According to DFT-r2SCAN, RuFe$_{3}$ (Pmmn) has a volume per atom of 12.5 Å^3/atom.
At the DFT-r2SCAN level, Ti6IrZn5 (Cmmm) shows a volume per atom of 15.1 Å^3/atom.
At the r²SCAN+rVV10 level, Al3S3I (Pnma) shows a volume per atom of 25.2 Å^3/atom.
At the r²SCAN+U level, Cu$_{8}$Fe$_{2}$O$_{21}$P$_{4}$ (C2/m) shows a volume per atom of 11.9 Å^3/atom.
At the DFT-r2SCAN level, Au$_{5}$HfMg$_{4}$ (P4/mmm) shows a volume per atom of 17.9 Å^3/atom.
According to r²SCAN+rVV10, InBa$_{2}$P$_{2}$ (Cmc2$_{1}$) has a volume per atom of 31.9 Å^3/atom.
At the DFT-r2SCAN level, BaCuZnSn2 (I-4m2) shows a volume per atom of 24.8 Å^3/atom.
According to DFT-r2SCAN, Hf6SnSb2 (P-62m) has a volume per atom of 22.0 Å^3/atom.
At the DFT-r2SCAN level, In$_{2}$Y$_{4}$O (P2$_{1}$/m) shows a volume per atom of 26.4 Å^3/atom.
According to DFT-r2SCAN, Pt$_{3}$Rh$_{2}$Y (Cmmm) has a volume per atom of 17.4 Å^3/atom.
At the DFT-r2SCAN level, PaLi$_{2}$SbO$_{6}$ (R-3) shows a volume per atom of 11.8 Å^3/atom.
According to DFT-r2SCAN, KAg2(CO3)2 (P-1) has a volume per atom of 14.8 Å^3/atom.